DFT results

Within SG4, the (10-10) surface of MgPb2Se3 in P-3m1, no. 164 (thickness t = 7.2 Å) is found to have an ionization potential of 4.7 eV.

A (100) surface slab of Fr2SnI4 (thickness ≈ 12 Å, indices referred to the ordered cell, Br substituted for the outermost I) was studied in r2SCAN, where its ionization potential equals 4.8 eV.